Simulation summary

YV<sub>2</sub>Ru<sub>2</sub> [No. 139]
functional: r2SCAN meta-GGA
V<sub>zz</sub>(Y): 1.88 ×10²¹ V/m²
η<sub>Q</sub>(Y): 0.00
V<sub>zz</sub>(V): 3.22 ×10²¹ V/m²
η<sub>Q</sub>(V): 0.00
modulus of the vanadium nuclear quadrupole coupling e²Qq/h: 4.04 MHz
highest-frequency V NQR line: 0.867 MHz